Calculated properties

With r²SCAN+rVV10, we obtain for a 5-atom Rh cluster on bare TaC(100) (unreacted with the surface) (remark: this method missed its lab check; a larger cell may hold a lower, longer shape) an energy of the heaped or upright form less the flat-lying form of 0.19 eV.
With r²SCAN+rVV10, we obtain for GeCl4 adsorbed on α-cristobalite SiO2(101) with 2.4 OSiMe3 and 2.4 OH per nm² (coverage 0.61 per nm², intact) (remark: distant slab atoms move, so it may depend on the cell's size; one of several forms of this termination) a net Bader charge on the adsorbate of 0.01 e and a vacuum level shift on adsorption of 0.06 eV.
With HSE06 on r²SCAN geometries, we obtain for an O atom (bonded to 1 In and 3 Zn; 3.34 Å from the defect) at an O vacancy (charge 0; the missing O was bonded to 1 In and 3 Zn; nearest metals Zn at 1.4 Å, Zn at 1.8 Å, Zn at 1.9 Å, In at 2.3 Å and Zn at 3.0 Å) in amorphous InZnO_x (In/Zn = 1/1) (remark: such values missed their lab check; a learned potential made the glass) a quadrupole coupling C_Q of ¹⁷O of 2.05 MHz.
With scalar-relativistic CCSD(T), we obtain for an isolated pair of neutral Ti and Br atoms (lowest electronic state found, relative to the separate atoms) (remark: not checked against measurements) an interaction energy (1.5 Å apart) of 12.96 eV, an interaction energy (1.6 Å apart) of 7.206 eV, an interaction energy (1.8 Å apart) of 0.554 eV, an interaction energy (2 Å apart) of -2.239 eV and an interaction energy (2.2 Å apart) of -3.240 eV.
Calculations on the reaction Al(N(CH3)2)3* + ScCp2Cl* → Al(N(CH3)2)3Cl* + ScCp2* on Al/Sc-terminated Al3Sc(111) with rev-vdW-DF2 (remark: this method missed its lab check) yield an activation barrier from the separately adsorbed reactants of 1.24 eV.
Calculations on the reaction SiMe3(NMe2) → SiMe3* + NMe2* (with further changes of bonds; SiMe3(NMe2) = (dimethylamino)trimethylsilane) on Cu<sub>2</sub>O(100) surface bearing 5.6 bridging OH groups per nm², representing the native oxide of copper (at a gas pressure of 10 Pa, in a 1.43 nm² simulation cell) with transition-state theory on rev-vdW-DF2//r²SCAN+rVV10 (remark: this method missed its lab check on sticking probabilities; other bonds change too; with estimated vibrations) yield a log10 of the net rate per site in s⁻¹, ignoring competing reactions (150 °C) of -11.7, a log10 of the net rate per site in s⁻¹, ignoring competing reactions (250 °C) of -9.8, a log10 of the net rate per site in s⁻¹, ignoring competing reactions (350 °C) of -8.5 and a log10 of the net rate per site in s⁻¹, ignoring competing reactions (450 °C) of -7.7.
Calculations on monoclinic (P21/c) HfO2 with Co on 6.25% of the cation sites and compensating vacancies on 3.12% of the O sites (stress-free, one quasi-random Hf30Co2O62 cell) with r2SCAN meta-GGA (remark: not checked against measurements) yield a mean optical permittivity of 4.52.
With r²SCAN+rVV10, we obtain for one Ta atom on free-standing monolayer 1H-MoS2 with three empty S columns about one ring (remark: not checked against measurements; leaving the opening costs more) a barrier to pass through the sheet from where it lands of 2.25 eV and a barrier to pass through the sheet from its deepest site of 2.29 eV.
Calculations on O bound to the Si vacancy in cubic trimolybdenum silicide (Pm-3n, no. 223) (O-Mo coordination number 4, one Mo leaves its site to form the antisite Mo_Si) with PBEsol on rescaled r²SCAN geometries (remark: not checked against measurements) yield a binding energy of interstitial O to the vacancy (positive if they attract, without zero-point energy) of 2.22 eV and a binding energy of interstitial O to the vacancy (positive if they attract, with zero-point energy from r2SCAN) of 2.24 eV.
With HSE06 hybrid DFT, we obtain for In and La co-doped wurtzite AlN (4.17% and 4.17% of cation sites, respectively) (0 GPa, Al<sub>44</sub>In<sub>2</sub>La<sub>2</sub>N<sub>48</sub> quasirandom supercell, single configuration) a longitudinal sound speed along c at open circuit of 10.03 km/s.
Calculations on an In atom (bonded to 6 O at 2.10 to 2.25 Å) in amorphous InGaO_x (In/Ga = 2/1) (defect-free, melt-quenched sample 2) with HSE06 on r²SCAN geometries (remark: such values missed their lab check, which had only other elements; a learned potential made the glass) yield a quadrupole coupling C_Q of ¹¹⁵In of 151 MHz.
With ωB97M-V/C-PCM//B3LYP-D4, we obtain for the reaction of H<sub>3</sub>PO<sub>4</sub> with SiF<sub>3</sub>–OSi(OH)<sub>2</sub>F (model compound for SiO<sub>2</sub>) that cleaves the Si–O linkage in aqueous solution (associative attack at 1 molar etchant, with 3 more water molecules included explicitly) (remark: this method missed its lab check) a Gibbs energy barrier at 25 °C (largest rise from the reactants or any minimum reached first) of 48.7 kJ/mol and a log10 of the Eyring rate per bond in s⁻¹ (25 °C, 1 mol/L of etchant) of 4.3.
With harmonic transition-state theory on rev-vdW-DF2, we obtain for C<sub>2</sub>H<sub>2</sub>(ads) → CHC(ads) + H(ads) on Si-terminated RhSi(011) (MnP type, axes b < a < c) (remark: this method missed its lab check on barriers) a log10 of the forward rate constant in s⁻¹ (200 °C) of 1.0, a log10 of the forward rate constant in s⁻¹ (300 °C) of 3.2, a log10 of the forward rate constant in s⁻¹ (400 °C) of 4.7, a log10 of the backward rate constant in s⁻¹ (300 °C, per site at unit coverages) of 8.4 and a log10 of the reaction probability per collision from the gas (300 °C) of 0.0.
Calculations on the gas-phase dissociative ionization e⁻ + Mo(CO)4(NMe3) → Mo(CO)3(NMe3) + CO⁺ + 2 e⁻ with ωB97M-V//ωB97X-D3(BJ) (remark: not checked against measurements) yield a thermochemical threshold energy at 0 K of 15.65 eV.
With r²SCAN+rVV10, we obtain for a free-standing (-111) slab of monoclinic (P21/c) HfO<sub>2</sub> with 6 cation layers (bare, doped with 1 N for O and 1 F for O per 44 Å² cell, dopants in the outermost cation layer) (remark: this method missed its lab check) a segregation energy from the film's middle (negative if favorable) of -0.835 eV per N.
With transition-state theory on r²SCAN+rVV10, we obtain for RuO4 adsorbed on a full inhibitor layer of butylamine (bound by BuNH2 → C4H11N*; 1.7 per nm²), less one molecule per cell, on amorphous Si3N4 with 4.3 NH2 and 4.3 NH per nm² (1.16 nm² cell, gas at 10 Pa) (remark: not checked against measurements; a better pose may have been missed; one patch of a glass that a learned potential made; the adsorbed precursor is ionized, so this holds only at about one per cell; the slab has a lower form; with estimated vibrations) a log10 of the equilibrium fractional coverage by the intact molecule, ignoring reactions (250 °C) of -3.0.
Calculations on gaseous CrOF (name: fluorooxochromium) with binary-encounter-Bethe (BEB) theory on Hartree-Fock orbitals with an ωB97M-V threshold (remark: not checked against measurements; its ionization threshold is unsure; Hartree-Fock's electronic state may differ from DFT's) yield a peak total electron-impact ionization cross section of 5.23 Å² and an electron energy at the peak of the ionization cross section of 113 eV.
Calculations on the aqueous oxidation of the Ge-Si bond of GeHF2-SiH3 (a cluster model of SiGe) by H2O2 (3 further explicit waters, etchant at 1 mol/L, multistep oxidation) with LC-ωPBE-D3(BJ)/SMD//B3LYP-D4 (remark: this method missed its lab check) yield a Gibbs energy of the reactant complex relative to the separated reactants (25 °C) of 25.4 kJ/mol, a Gibbs energy of the first intermediate relative to the separated reactants (with the bond whole, 25 °C) of 59.1 kJ/mol, a Gibbs energy of the second intermediate relative to the separated reactants (with the bond broken and nothing in its place, 25 °C) of 58.7 kJ/mol, a Gibbs energy of the third transition state relative to the separated reactants (Ge-O forms, O-O breaks and H transfer, 25 °C) of 126.2 kJ/mol and a Gibbs energy of the product complex relative to the separated reactants (25 °C) of -429.9 kJ/mol.
Calculations on an interstitial Cu atom in ferroelectric orthorhombic zirconium(IV) oxide with HSE06 hybrid DFT (remark: a lower state may be missing; the carriers may be the host's own; this method missed its lab check on levels) yield an emission width at 300 K (electron capture at charge +2) of 0.74 eV.
Calculations on a surface Al atom (bonded to 5 O; 1.6 Å below the adsorbate-free surface's top heavy atom; one of 2 alike) beside intact adsorbed MoOCl4 on clean (0001)-oriented α-Al<sub>2</sub>O<sub>3</sub> surface (adsorption density 0.73 nm⁻²) with PBEsol ΔSCF on r²SCAN+rVV10 geometries (remark: its lab check passed, but had no case like this; partly dissociated, with a bond stretched by over 18%; its calibration, in a metal, may not carry over; a bond of the surface opens) yield a core-level Al 2p3/2 binding energy (from the vacuum level of the adsorbate-free surface, calibrated to one measured line) of 78.49 eV.
Calculations on a single Ru adatom at an A step (with a square microfacet) of Rh(111) with transition-state theory on PBEsol (remark: the same calculation in r2SCAN+rVV10 missed its lab check on barriers; functionals disagree on its spin; the prefactor is assumed, and may be tenfold off) yield a rate per path of descending the step by exchange (25 °C) of 1.4e+08 s⁻¹, a rate per path of descending the step by exchange (100 °C) of 1.1e+09 s⁻¹, a rate per path of descending the step by exchange (250 °C) of 1.2e+10 s⁻¹ and a rate per path of descending the step by exchange (400 °C) of 4.3e+10 s⁻¹.
Calculations on Sn substituting for Si at the (0001) stacking fault in hexagonal tantalum disilicide (P6<sub>2</sub>22, no. 180) (fault vector 1/6[2-1-10]) with r2SCAN meta-GGA yield a Bader charge of Sn (on the site nearest the fault plane) of -0.11 e, a distance from Sn to its nearest atom (on the site nearest the fault plane) of 2.684 Å, a Bader charge of Sn (far from the fault) of -0.14 e, a distance from Sn to its nearest atom (far from the fault) of 2.671 Å and a relaxation volume (far from the fault) of 9.2 Å³.
With transition-state theory on optB88-vdW//r²SCAN+rVV10, we obtain for the reaction GaCl3 → GaCl2* + Cl* at a full inhibitor layer of butanethiol (bound by BuSH → C4H9S* + ½ H2; 5.9 per nm²), less one molecule per cell, on bare Mo(110) slab (at a gas pressure of 10 Pa, in a 1.54 nm² simulation cell) (remark: not checked against measurements; from a constrained structure, not a true saddle; other bonds change too; the inhibitors move aside, over an unknown barrier; the top may be a constrained point on the way into the layer; with estimated vibrations) a log10 of the net rate per site in s⁻¹, ignoring competing reactions (150 °C) of 4.3, a log10 of the net rate per site in s⁻¹, ignoring competing reactions (250 °C) of 4.2 and a log10 of the net rate per site in s⁻¹, ignoring competing reactions (350 °C) of 4.2.
With ωB97X-D3(BJ), we obtain for gaseous SnMe3(OCH2CF3)⁺ (doublet, cation of: trimethyl(2,2,2-trifluoroethoxo)tin) a shortest Sn-C distance (center to ligand) of 2.097 Å, a longest Sn-C distance (center to ligand) of 2.518 Å, a Sn-O distance of 1.957 Å, a smallest C-Sn-C angle of 94 degrees, a largest C-Sn-C angle of 134 degrees and a smallest C-Sn-O angle of 86 degrees.
With r²SCAN-D4//ωB97X-D3(BJ), we obtain for the abstraction reaction TaCl<sub>5</sub> + CH<sub>3</sub> → TaCl<sub>4</sub> + CH<sub>3</sub>Cl in the gas phase (remark: the same calculation in ωB97M-V missed its lab check on transition metals' reaction enthalpies; strong spin-orbit coupling is left out) a reaction enthalpy at 298 K of 29.1 kJ/mol.
Calculations on the second intermediate in Si–O bond cleavage of Si(OSiH<sub>3</sub>)F<sub>2</sub>-OSiH<sub>3</sub> (SiO<sub>2</sub> cluster model) by HF in water (2 further explicit waters, etchant at 1 mol/L, associative path; at this point: adduct) with ωB97M-V/SMD//B3LYP-D4 yield a Si-O Wiberg bond order (bond to the leaving group) of 0.43, an intrinsic atomic orbital charge on the central Si of 2.03 e and an intrinsic atomic orbital charge on the leaving O of -0.86 e.
Calculations on a Hf atom (bonded to 3 N and 5 C, and to O of the surface) of intact adsorbed HfCp(NMe2)3 on Ru(0001), with a quarter layer of O in hcp hollows (2×2) (coverage 0.99 per nm²) with r²SCAN ΔSCF on r²SCAN+rVV10 geometries (remark: not checked against measurements; less sure for a transition metal in a compound) yield a core-level Hf 4f7/2 binding-energy shift (relative to Hf bonded to 3 N and 5 C in gaseous HfCp(NMe2)3, after adding the adsorbate-free surface's work function) of 0.50 eV, an initial-state part of the Hf 4f7/2 shift (relative to Hf bonded to 3 N and 5 C in gaseous HfCp(NMe2)3, after adding the adsorbate-free surface's work function) of 2.28 eV and a final-state (screening) part of the Hf 4f7/2 shift (relative to Hf bonded to 3 N and 5 C in gaseous HfCp(NMe2)3, after adding the adsorbate-free surface's work function) of -1.78 eV.
Calculations on oxygen vacancy in amorphous mixed In–Zn oxide, metal ratio In:Zn = 2:1 (model 5 (168 atoms/cell), Fermi level at E<sub>C</sub>, reservoir ½O<sub>2</sub>) with HISS (remark: a learned potential made the glass; not checked against measurements; corrected for the glass's own relaxation) yield a formation energy at the most stable site (charge +2) of 2.21 eV.
With DFT-LDA, we obtain for anatase-type TiO<sub>2</sub> ((001) film strained 50% of the way to the lattice of CaRuO3, space group I41/amd, the ideal anatase cell's axes a ≤ b) (remark: the same calculation in PBEsol on the r2SCAN+rVV10 structure missed its lab check) an optical permittivity along a of 6.91, an optical permittivity along b of 6.91 and an optical permittivity along c of 6.31.
Calculations on Ar_Co at a basal <a>-type edge dislocation in hexagonal cobalt metal (P6<sub>3</sub>/mmc, no. 194) (b = 1/3⟨11-20⟩, line direction ⟨1-100⟩, slip plane (0001), one defect per 8.7 Å of dislocation line) with RPBE (remark: the same calculation in r2SCAN missed its lab check in other metals) yield a binding energy to the dislocation (positive if they attract) of 1.17 eV.
Calculations on the gas-phase reaction e + HCl → Cl⁺ + H + 2e with CCSD(T)//ωB97X-D3(BJ) (remark: not checked against measurements) yield a thermochemical threshold energy at 0 K of 17.27 eV.
With B2GP-PLYP-D3(BJ)//ωB97X-D3(BJ), we obtain for the gas-phase ion-pair formation e⁻ + YCl3(NCMe) → YCl3⁻ + MeCN⁺ + e⁻ (NCMe: acetonitrile) (remark: not checked against measurements) a thermochemical threshold energy at 0 K of 11.96 eV.